the aqueous cleavage of the Zn-O bond of Zn(OH)(H2O)2-OZn(OH)(H2O)2 (a cluster model of an oxide of In, Ga, Zn or Sn, such as IGZO or ITO) by H2PO4⁻, 3 further explicit waters, etchant at 1 mol/L, an alternative to the lowest path found, a path on which the metal first binds the new group | r2SCAN-D4/SMD//B3LYP-D4 (remark: this method missed its lab check; the metal has fewer neighbors than in many solids, so may react far more easily than its film; the metal may hold too few waters; ωB97M-V's barriers on metals are below measured ones; forms with a further bridge, which can be much lower, were left out) | ΔG‡(25 °C, largest rise from reactants or any earlier minimum) 28.6 kJ mol⁻¹
CoSi2, densely packed step exposing a triangular microfacet (step B) on the (111) facet, fluorite phase, stoichiometric monolayer step from vicinal (331), unreconstructed 7.6 Å terraces topped by an intact Si-Co-Si triple layer, PBEsol-preferred edge termination at the middle of the chemical potential range, its most undercoordinated atom Co with 6 neighbors | LDA on rescaled PBEsol geometries (remark: such dipoles came out smaller than the few measured ones) | step-induced dipole moment μ per edge repeat (μ > 0 lowers the work function) 0.126 D
diamond cubic Si (Fd-3m), Pd on Si's site next to interstitial H, charge 0, spin 1/2, about C1 symmetry, nucleus: Si with 1 H at 1.70 Å, 3 Si at 2.32 to 2.37 Å and 1 Pd at 2.44 Å, 4.04 Å from the atom with the most spin | HSE06 (remark: the isotropic part lacks core polarization) | eigenvalue of A(²⁹Si) closest to zero -6.48 MHz | middle principal silicon-29 HFC value by magnitude -7.96 MHz | largest-magnitude principal component of A(²⁹Si) -40.5 MHz
Rh(111) with adsorbed HfCl4 and no other surface species or termination layer, 1.01 intact molecules per nm² | r2SCAN+rVV10 | E_def(surface) 0.17 eV | molecular deformation energy on adsorption 2.77 eV | interaction energy between the deformed adsorbate and the deformed surface -5.63 eV | dispersion component of the adsorption energy from the nonlocal correlation functional -0.80 eV | change in zero-point energy upon adsorption 0.01 eV | largest harmonic wavenumber of the adsorbed species 355 1/cm
corundum (Al2O3), Au substitutional on Al (AuAl), charge -2, atom: Al with 6 O at 1.87 to 1.96 Å, 3.2 Å from the defect | PBEsol ΔSCF on r2SCAN geometries (remark: such values missed their lab check, which had only other elements) | ΔBE(Al 2p) vs. defect-free bulk -1.20 eV
bare Ru(0001), C atom (bonded to 3 H and C; C-C 1.52 Å; one of 2 alike) of intact adsorbed AlEt3, coverage 0.99 per nm² | r2SCAN+rVV10 (remark: partly dissociated, with a bond stretched by over 18%) | min. C-H bond distance 1.09 Å | longest C–H bond length 1.11 Å | z − z(top heavy atom of the adsorbate-free surface) 2.9 Å
the gas-phase reaction Al(acac)I2 → Al(CH3)I2 + CH3C(O)CHCO, acac: acetylacetonate | transition-state theory on CCSD(T)//PBE0-D3(BJ) with Lindemann falloff (remark: the same calculation in ωB97M-V missed its lab check on main-group rates; the saddle lies below the separated products; a bond opens before this saddle, over an unknown barrier) | lg(k_upper / s⁻¹) at 300 °C, 100 Pa of N2 -12.6
AlMe2(OiPr) adsorbed on β-Si3N4(0001) with 6.0 OH and 6.0 NH per nm², coverage 0.67 per nm², intact | r2SCAN+rVV10 (remark: not checked against measurements; counts from the monomer, though the vapour can be largely dimers; the surface is metastable, as it has a lower form) | binding energy to the surface (negative if bound) -1.72 eV
CHC* + O* -> C2* + OH* on Mo (110) | rev-vdW-DF2 | r(C···H) of the scissile bond in the transition structure 1.49 Å | transition-state H–O distance for the bond being formed 1.27 Å | ν_imag of the transition state (magnitude, slab frozen) 1612 1/cm | Bader charge on the adsorbate in the transition state (net) -2.17 e | ZPVE correction to the forward barrier height -0.14 eV
gas-phase reaction PdCp2 + H2O → PdCp(OH) + CpH | r2SCAN-D4//PBE0-D3(BJ) (remark: not checked against measurements; the saddle lies below the separated products; a ground state's spin is unsure; the barrier from the reactants' complex may be much higher) | one-step barrier height in enthalpy at 298 K with respect to the free reactants 91.6 kJ mol⁻¹
gas-phase reaction AlMeCl2 + HF → AlMeFCl + HCl | CCSD(T)//PBE0-D3(BJ) | heat of reaction at 298 K (ΔH, negative if exothermic) -26.4 kJ mol⁻¹
CH2C(N)CH2O adsorbed on Cu(111) | rev-vdW-DF2 | net Bader charge of the adsorbate -1.31 e | adsorbate-induced work function change, one adsorbate per 0.9 nm² -0.50 eV | highest-frequency harmonic mode of the adsorbate 3080 1/cm
the 180° domain wall on (31-40) in wurtzite AlP, an IDB* with a kink every 3½ cells, whose step moves those kinks, at -3% biaxial strain across the polar axis | HSE06 on r2SCAN+rVV10 geometries (remark: not checked against measurements) | DW energy 272.7 mJ/m² | domain-wall sideways-motion barrier per unit area (entire wall advancing one step) 143.8 mJ/m²
tetragonal GeO2, Cr substitutional on Ge (CrGe) | r²SCAN (remark: this charge state isn't settled) | nearest-neighbour Cr–O distance, charge state +1 1.85 Å | off-center displacement of Cr (charge state +1) 0.00 Å | nearest-neighbour Cr–O distance, charge state 0 1.89 Å | off-center displacement of Cr (charge state 0) 0.00 Å | nearest-neighbour Cr–O distance, charge state -1 1.94 Å | off-center displacement of Cr (charge state -1) 0.00 Å
ZnS (P63mc), I1 stacking fault on (0001), repeated every 47 Å | r²SCAN (remark: not checked against measurements; a shift away from the gap comes only from the repetition) | computed bandgap narrowing 0.006 eV | valence band maximum relative to that of the perfect crystal -0.001 eV | E_CBM − E_CBM(perfect crystal) -0.007 eV
gas-phase dissociation InMeCl2⁺ → InMeCl⁺ + Cl | ωB97M-V//ωB97X-D3(BJ) (remark: not checked against measurements) | fragmentation energy at 0 K 1.00 eV
SiH2I2 adsorbed on Si-terminated NiSi2(111) | detailed balance with unit sticking on rev-vdW-DF2 (remark: this method missed its lab check on binding energies) | log₁₀ of the desorption rate coefficient in s⁻¹ at 200 °C 11.7 | log₁₀ of the desorption rate coefficient in s⁻¹ at 300 °C 12.5 | log₁₀ of the desorption rate coefficient in s⁻¹ at 400 °C 13.0
amorphous oxide with a metal composition of In:Ga:Zn = 2:1:1, interstitial H (charge 0; as H on metal; nearest metals Zn at 1.7 Å, In at 2.1 Å, Zn at 2.6 Å, In at 2.8 Å and In at 3.0 Å) | LAK on r2SCAN geometries (remark: not checked against measurements; a learned potential made the glass; the structure isn't a minimum in HSE06; this form is never the stable one in HSE06) | overall ESR hyperfine broadening from In, Ga and H nuclei (standard deviation σ) 17.4 mT | rms EPR linewidth ΔB_rms (whole pattern, In, Ga and H hyperfine structure, top-contributing nucleus left out) 14.1 mT | participation ratio P of the spin distribution (~170-atom cell, whole cell = 1) 0.050
gaseous CoCl2(PMe3), name: dichloro(trimethylphosphine)cobalt | ωB97M-V without VV10//ωB97X-D3(BJ) | dipole moment 6.85 D
MeOH adsorbed on bare Ge(100), with buckled dimers (p(2×2)), 0.78 intact molecules per nm² | RPA@PBEsol//r2SCAN+rVV10 (remark: this method missed its lab check) | binding energy to the surface (negative if bound) -0.71 eV
zirconium atom replacing aluminum at the Σ3 [1-10](111) symmetric tilt grain boundary in NiAl of CsCl type, one solute per 0.57 nm² of GB, occupying the Al site that is most compressed | r²SCAN (remark: not checked against measurements) | E_seg relative to a substitutional site in bulk NiAl (negative if bound) 0.15 eV
Si3Ge:Sn (P-4m2, [Sn] = 1.9×10²⁰ cm⁻³, 1.56% of Ge sites), ordered alloy, neutral dopants in a periodic supercell, undoped r2SCAN lattice parameters, without SOC | r²SCAN (remark: not checked against measurements) | rms electron–defect scattering matrix element of the dopant multiplied by supercell volume Ω, for q = 0.40 Å⁻¹ at 0.20 eV from the conduction band edge 2 eV Å³
gas-phase reaction Al(iBu)Cl2 → AlHCl2 + Me2C=CH2 | transition-state theory on r2SCAN-D4//PBE0-D3(BJ) (remark: not checked against measurements; the saddle lies below the separated products) | log10 of the high-pressure-limit rate constant in s⁻¹ at 200 °C 0.8 | log10 of the high-pressure-limit rate constant in s⁻¹ at 300 °C 2.9 | log10 of the high-pressure-limit rate constant in s⁻¹ at 400 °C 4.3
the reaction CHOH* → HCO* + H* on Co/Si-terminated CoSi(100) | harmonic transition-state theory on RPBE//rev-vdW-DF2 | log10 of the forward rate coefficient in s⁻¹ at 200 °C 10.7 | log10 of the forward rate coefficient in s⁻¹ at 300 °C 11.2 | log10 of the forward rate coefficient in s⁻¹ at 400 °C 11.5 | 300 °C reverse rate constant per site at unit coverages, log10(k/s⁻¹) 6.6